{"formula": "an O vacancy near the interface of SiO2 on 4H-SiC(11-20)", "case": "1.2 Å into the amorphous SiO2 from interface 1, total charge 0, reaction: Si-Si + H2 → Si-H + H-Si", "xc": "HISS", "remark": "one path at one site in one model; not checked against measurements", "Ea (forward) [eV]": 1.75, "reverse reaction barrier [eV]": 2.41, "reaction energy (negative = exothermic) [eV]": -0.66}